Crystal  Space group  Case  Functional  ΔE<sub>f</sub> [eV per atom]
tetragonal Ca<sub>2</sub>V<sub>3</sub>O<sub>5</sub>  P4<sub>2</sub>/m, no. 84  -  r2SCAN  -2.57
stibivanite (VSb<sub>2</sub>O<sub>5</sub>)  C2/c, no. 15  -  r2SCAN+U  -1.73
monoclinic HgAl<sub>2</sub>Te<sub>2</sub>Cl<sub>4</sub>  P2<sub>1</sub>, no. 4  -  r2SCAN+D4  -1.16
hexagonal La<sub>2</sub>MgRu<sub>3</sub>  P6<sub>3</sub>/mmc, no. 194  -  r2SCAN  -0.12
tetragonal NH<sub>4</sub>FeO<sub>2</sub>  I-42d, no. 122  -  r2SCAN  -0.88
monoclinic PbCu<sub>2</sub>Sc<sub>2</sub>O<sub>5</sub>  C2/m, no. 12  -  r2SCAN+rVV10  -2.29
HfFeAs  Pnma  no spin  r2SCAN  -0.58
monoclinic Li<sub>2</sub>Ta<sub>3</sub>N<sub>5</sub>  C2/m, no. 12  -  r2SCAN  -1.30
tetragonal NpPd<sub>2</sub>Ge<sub>2</sub>  I4/mmm, no. 139  spin-paired calculation  r2SCAN  -0.22
orthorhombic Ce<sub>2</sub>Pt  Pnma, no. 62  -  r2SCAN  -0.81
Heusler LuNi2Sn  Fm-3m  -  PBE  -0.48
Mn5N3  I4/mmm  -  r2SCAN  -0.54